optB88-vdW//r2SCAN+rVV10 predicts that the reaction O-H* + Hf(NEtMe)4 → O-Hf(NEtMe)3* + HNEtMe (Hf(NEtMe)4 = tetrakis(ethylmethylamido)hafnium) at a full inhibitor layer of bis(dimethylamino)dimethylsilane (bound by SiMe2(NMe2)2 + H* → SiC4H12N* + C2H7N; 2.1 per nm²) on OH-terminated amorphous SiO$_{2}$ (4.1 OH nm⁻²) (1.45 nm² supercell) (remark: not checked against measurements; from a constrained structure, not a true saddle; one patch of a glass that a learned potential made; the slab has a lower form) has an apparent activation energy relative to the separated reactants of -0.38 eV and an activation barrier relative to the adsorbed state of 0.75 eV.